Simulation summary

amorphous InGaZnO4 of low density (5.53 g/cm³), In atom (neighbours O at 2.07, 2.08, 2.09, 2.23, 2.27 and 2.49 Å; nearest metal Zn at 3.05 Å; 4.7 Å from the defect) at an O vacancy (charge +1; the missing O was bonded to 1 In, 1 Ga and 2 Zn; nearest metals Ga at 1.8 Å, Zn at 2.0 Å, In at 2.3 Å, Zn at 2.6 Å and Ga at 3.5 Å) / LAK on r²SCAN geometries (remark: a learned potential made the glass; this form is never the stable one in HSE06) / net s spin on the atom (in its PAW sphere): 0.003 electrons / net p spin on the atom (in its PAW sphere): 0.002 electrons / net d spin on the atom (in its PAW sphere): 0.001 electrons
amorphous ternary oxide containing indium and zinc in a mole ratio of 1 to 5, In atom (neighbours O at 2.04, 2.08, 2.12 and 2.13 Å; nearest metal Zn at 3.07 Å; 2.02 Å from the defect) at an O vacancy (charge +1; the missing O was bonded to 3 In; nearest metals In at 2.0 Å, In at 2.0 Å, In at 2.2 Å, Zn at 3.2 Å and Zn at 3.2 Å) / r2SCAN meta-GGA (remark: a learned potential made the glass; it may ionize in a larger cell; this form is never the stable one in HSE06) / net s spin on the atom (in its PAW sphere): 0.006 electrons / net p spin on the atom (in its PAW sphere): 0.003 electrons / net d spin on the atom (in its PAW sphere): 0.004 electrons
amorphous Ga-Zn oxide (Ga:Zn = 1:5), Zn atom (neighbours O at 1.99, 2.06, 2.13 and 2.19 Å; H at 1.79 Å; nearest metal Zn at 2.86 Å; 1.79 Å from the defect) at interstitial H (charge 0; as H on metal; nearest metals Zn at 1.7 Å, Zn at 1.8 Å, Zn at 2.4 Å, Zn at 2.7 Å and Zn at 3.4 Å) / r2SCAN meta-GGA (remark: a learned potential made the glass; the structure isn't a minimum in HSE06; this form is never the stable one in HSE06) / net s spin on the atom (in its PAW sphere): -0.001 electrons / net p spin on the atom (in its PAW sphere): 0.004 electrons / net d spin on the atom (in its PAW sphere): 0.035 electrons
amorphous ternary oxide containing gallium and zinc in a mole ratio of 1 to 1, Ga atom (neighbours O at 1.82, 1.92 and 1.92 Å; nearest metal Zn at 3.06 Å; 1.77 Å from the defect) with the most spin in its sphere at an O vacancy (charge +1; the missing O was bonded to 2 Ga and 1 Zn; nearest metals Ga at 1.8 Å, Zn at 2.2 Å, Ga at 2.9 Å, Zn at 2.9 Å and Ga at 3.2 Å) / HSE06 on r²SCAN geometries (remark: a learned potential made the glass; this form is never the stable one in HSE06) / net s spin on the atom (in its PAW sphere): 0.144 electrons / net p spin on the atom (in its PAW sphere): 0.127 electrons / net d spin on the atom (in its PAW sphere): 0.004 electrons
amorphous indium gallium zinc oxide with an atomic ratio of In:Ga:Zn = 2:1:2, Zn atom (neighbours O at 1.95, 1.99, 2.00 and 2.05 Å; H at 1.69 Å; nearest metal Zn at 2.96 Å; 1.69 Å from the defect) at interstitial H (charge 0; as H on metal; nearest metals Zn at 1.7 Å, In at 2.0 Å, Zn at 3.1 Å, In at 3.2 Å and Ga at 3.3 Å) / LAK on r²SCAN geometries (remark: a learned potential made the glass; the structure isn't a minimum in HSE06; this form is never the stable one in HSE06) / net s spin on the atom (in its PAW sphere): -0.013 electrons / net p spin on the atom (in its PAW sphere): -0.015 electrons / net d spin on the atom (in its PAW sphere): 0.117 electrons
amorphous indium gallium zinc oxide with an atomic ratio of In:Ga:Zn = 1:1:2, In atom (neighbours O at 2.06, 2.07, 2.10, 2.15 and 2.16 Å; nearest metal Zn at 3.00 Å; 4.77 Å from the defect) at an O vacancy (charge +1; the missing O was bonded to 1 In and 2 Ga; nearest metals Ga at 1.8 Å, In at 2.3 Å, Ga at 3.0 Å, Zn at 3.1 Å and Ga at 3.4 Å) / HSE06 on r²SCAN geometries (remark: a learned potential made the glass; it may ionize in a larger cell; this form is never the stable one in HSE06) / net s spin on the atom (in its PAW sphere): 0.013 electrons / net p spin on the atom (in its PAW sphere): 0.006 electrons / net d spin on the atom (in its PAW sphere): 0.002 electrons
amorphous ternary oxide containing indium and gallium in a mole ratio of 2 to 1, In atom (neighbours O at 2.12, 2.12, 2.13, 2.21 and 2.21 Å; nearest metal In at 3.15 Å; 2.12 Å from the defect) at an O vacancy (charge +1; the missing O was bonded to 2 In and 1 Ga; nearest metals In at 1.8 Å, In at 2.1 Å, Ga at 2.6 Å, Ga at 3.2 Å and Ga at 3.4 Å) / r2SCAN meta-GGA (remark: a learned potential made the glass; this form is never the stable one in HSE06) / net s spin on the atom (in its PAW sphere): 0.014 electrons / net p spin on the atom (in its PAW sphere): 0.023 electrons / net d spin on the atom (in its PAW sphere): 0.011 electrons
amorphous In-Zn oxide (In:Zn = 1:3), Zn atom (neighbours O at 1.88, 1.95 and 2.03 Å; nearest metal Zn at 2.69 Å; 1.72 Å from the defect) with the most spin in its sphere at an O vacancy (charge +1; the missing O was bonded to 4 Zn; nearest metals Zn at 1.7 Å, Zn at 2.0 Å, Zn at 2.4 Å, Zn at 2.5 Å and Zn at 3.4 Å) / HSE06 on r²SCAN geometries (remark: a learned potential made the glass; this form is never the stable one in HSE06) / net s spin on the atom (in its PAW sphere): 0.055 electrons / net p spin on the atom (in its PAW sphere): 0.061 electrons / net d spin on the atom (in its PAW sphere): 0.003 electrons
amorphous indium gallium zinc oxide with an atomic ratio of In:Ga:Zn = 1:3:2, O atom (neighbours Ga at 1.85 Å (which has 3 O), Zn at 1.91 Å (5 O), Ga at 2.15 Å (5 O), In at 2.28 Å (6 O); 3.18 Å from the defect) at an O vacancy holding one H (charge 0; as H on metal; the missing O was bonded to 2 Ga and 1 Zn; nearest metals Ga at 1.8 Å, Ga at 1.9 Å, Zn at 2.6 Å, Ga at 3.5 Å and Zn at 3.6 Å) / LAK on r²SCAN geometries (remark: a learned potential made the glass; this form is never the stable one in HSE06) / net s spin on the atom (in its PAW sphere): 0.005 electrons / net p spin on the atom (in its PAW sphere): 0.053 electrons